Computed values

With rev-vdW-DF2, we obtain for SiCl$_{3}$N(CH$_{3}$)$_{2}$* on NiSi(010) (Ni/Si termination, cell with b < a < c) a C-N bond length within the adsorbate of 1.47 Å, a N-Si bond length within the adsorbate of 1.72 Å and a longest Si-Cl bond length within the adsorbate of 2.06 Å.
Calculations on B on Ga's site next to Sc on Ga's site in wurtzite GaN (P63mc) (charge +1, Cs symmetry, local vibrational mode: the highest of 8, mainly a stretch of N-B) with r2SCAN yield a harmonic wavenumber of 1005 cm-1, a harmonic wavenumber (¹⁰B in place of ¹¹B at the defect's B) of 1038 cm-1 and a harmonic wavenumber (¹⁵N in place of ¹⁴N at an N 1.49 Å from the defect's B) of 997 cm-1.
Calculations on CdS:Ga (wurtzite, P6₃mc) with Ga replacing 2.78% of the Cd atoms (5.5×10²⁰ cm⁻³) (without spin-orbit coupling, r2SCAN+rVV10 cell size and shape kept as before doping, periodically spaced neutral dopants) with r2SCAN (remark: the same calculation in HSE06 missed its lab check) yield an optical effective mass along c (undoped host with as many electrons in rigid bands) of 0.354 m_e and an optical effective mass perpendicular to c (undoped host with as many electrons in rigid bands) of 0.387 m_e.
With r²SCAN-D4//ωB97X-D3(BJ), we obtain for the reaction of IrF$_{5}$I with HI to form IrF$_{4}$I$_{2}$ and HF in the gas phase (remark: the same calculation in ωB97M-V missed its lab check on activation energies; strong spin-orbit coupling is left out) a transition-state enthalpy at 298 K (relative to the separated reactants, quartet path, step 2 of 2) of -6.4 kJ/mol.
Calculations on gaseous MgCp(OtBu) (name: (tert-butoxo)(cyclopentadienyl)magnesium) with r²SCAN-D4//ωB97X-D3(BJ) (remark: not checked against measurements; the ion is at best metastable) yield an adiabatic electron affinity of 0.17 eV and an anion vertical detachment energy of 0.93 eV.
With r²SCAN+rVV10, we obtain for ferroelectric orthorhombic (Pca2_1) Hf$_{0.5}$Zr$_{0.5}$O$_{2}$(111) sandwiched between short-circuited Rh(111) electrodes (6 cation planes thick, ordered alloy, fcc Rh strained to fit the film, abrupt single-domain model, polarization counted from cubic fluorite, with 1 O removed for each outermost cation at its top interface, polarized away from the top interface, at the interface that the polarization points toward) (remark: not checked against measurements) a distance from the film's outermost cations to the electrode's first plane of 2.71 Å, a buckling of the electrode's first plane of 0.17 Å, a Bader charge of the nearer half of the electrode of -1.20 e/nm², a mean Bader charge of the film's outermost O of -1.25 e and a greatest height of the film's O beyond its outermost cations of 0.76 Å.
Calculations on C on Si's site with added H near the interface of SiO2 on Si0.75Ge0.25(001) strained to Si (3.5 Å from interface 1 on the Si$_{0.75}$Ge$_{0.25}$ side) with HSE06 (remark: one site in one model; not checked against measurements) yield a binding energy (positive if bound) relative to a free H atom (charge 0 before and after) of 2.01 eV, a binding energy (positive if bound) relative to a free H atom (Fermi level at the VBM of Si0.75Ge0.25) of 2.01 eV, a binding energy (positive if bound) relative to a free H atom (Fermi level at mid-gap of Si0.75Ge0.25) of 2.01 eV and a binding energy (positive if bound) relative to a free H atom (Fermi level at the CBM of Si0.75Ge0.25) of 2.29 eV.
With r2SCAN, we obtain for a Zn atom (bonded to 4 O; 2.96 Å from the defect) at an O vacancy (charge 0; the missing O was bonded to 1 Ga and 3 Zn; nearest metals Zn at 1.2 Å, Ga at 1.4 Å, Zn at 3.0 Å, Zn at 3.2 Å and Ga at 3.2 Å) in a-In–Ga–Zn–O with cation ratio In:Ga:Zn = 1:3:2 (remark: not checked against measurements; a learned potential made the glass; includes a lasting rearrangement of the glass; with the core hole its sign may differ) an initial-state Zn 1s binding-energy shift (relative to its element's mean in the defect-free film) of 0.60 eV and an initial-state Zn 1s binding-energy shift (relative to the same atom without the defect) of 0.57 eV.
With r²SCAN+rVV10, we obtain for PH3 adsorbed on fluorinated MgO(111), with 13.1 bridging F per nm² (coverage 1.09 per nm², intact) a deformation energy of the surface of 0.00 eV, a deformation energy of the adsorbate of 0.00 eV, an interaction energy of the deformed adsorbate and surface of -0.14 eV, a nonlocal dispersion term of the adsorption energy of -0.10 eV, a zero-point energy change on adsorption of 0.03 eV and a highest harmonic wavenumber of the adsorbate of 2403 cm-1.
Calculations on an ordered monolayer of C6H6O (R-OH → RO* + H*, R = phenyl, H* on a surface anion) on bare tetragonal SrTiO3(001), SrO-ended (2.2 molecules per nm², 2 per cell) with BEEF-vdW on rev-vdW-DF2 geometries (remark: this kind of calculation missed its lab check; such changes were mostly too negative) yield a change in work function on coating (the step in the vacuum level, with no band bending) of 1.76 eV.
Calculations on an Y substitutional on Zr in monoclinic ZrO$_{2}$ (total magnetization (μB): 2 for q = +1, 1 for q = 0, metastable minimum for q = 0) with DD-r²SCAN (remark: the same atoms are lower as another defect; such values missed their lab check) yield an effective phonon energy (charge +1, along the +1/0 configuration coordinate) of 27 meV, a relaxation energy (charge 0, from the geometry of charge +1) of 1.32 eV, a Huang Rhys factor (charge 0, from the geometry of charge +1) of 39 and an effective phonon energy (charge 0, along the +1/0 configuration coordinate) of 29 meV.
Calculations on a Ga atom (bonded to 4 O; 2.36 Å from the defect) at interstitial H (charge -1; as a hydroxyl; nearest metals Ga at 2.4 Å, In at 2.7 Å, In at 2.8 Å, Ga at 3.0 Å and Ga at 3.1 Å) in amorphous indium gallium oxide with an atomic In:Ga ratio of 1:1 with r2SCAN (remark: such values missed their lab check; a learned potential made the glass; it may ionize in a larger cell; metals trap two of the electrons, and in HSE06 such forms are almost never as stable as charge +1) yield a quadrupole coupling C_Q of ⁷¹Ga of 26.1 MHz and a field-gradient asymmetry η of 0.43.
Calculations on AlSb:Sn (F-43m, N_Sn = 5.4×10²⁰ cm⁻³, 3.12% of Al sites) (without spin-orbit coupling, r2SCAN+rVV10 cell size and shape kept as before doping, periodically spaced neutral dopants) with TASK on r²SCAN geometries (remark: not checked against measurements; one dopant per cell can't show mixed charge states) yield a number of free carriers per dopant in the host's bands of 0.00.
Calculations on an In antisite on the P site in InP (spin magnetic moments of 0 and 1 μB in charge states +4 and +3, respectively) with DD-r²SCAN + one-dimensional multiphonon theory with HSE06 coupling (remark: one charge is never the lowest (negative U); the carrier changes its orbital on the way; one vibration describes it poorly; such values missed their lab check badly, and real capture can be far faster) yield a direct multiphonon capture cross-section at 300 K (hole capture at charge +3) of 3.7e-18 cm².
Calculations on an In atom (bonded to 6 O; 2.92 Å from the defect) at interstitial H (charge +1; as a hydroxyl; nearest metals Zn at 2.4 Å, Ga at 2.5 Å, Zn at 2.5 Å, In at 2.9 Å and In at 3.1 Å) in amorphous In-Ga-Zn oxide (In:Ga:Zn = 3:2:1) with HSE06 on r²SCAN geometries (remark: such values missed their lab check, which had only other elements; a learned potential made the glass) yield a quadrupole coupling C_Q of ¹¹⁵In of 181 MHz.
With HSE06-D3(BJ)//r²SCAN+rVV10, we obtain for the reaction O-Ta(NMe2)4* + H2O → O-Ta(NMe2)3(OH)* + HNMe2 (co-reactant's ligand exchange; following O-H* + Ta(NMe2)5 → O-Ta(NMe2)4* + HNMe2; the grafted Ta is bonded to one O of the surface) on hydroxylated hexagonal La$_{2}$O$_{3}$(0001) surface with 10.0 OH/nm² (lateral cell area of 1.20 nm²) (remark: r2SCAN+rVV10 missed its lab check on barriers; a higher saddle may lie on the way; the barrier may be largely the molecule's release from another site) an activation barrier (from the adsorbed state) of 0.94 eV, a transition-state energy (relative to the separated reactants) of 0.13 eV and a reverse barrier (from the adsorbed products) of 1.10 eV.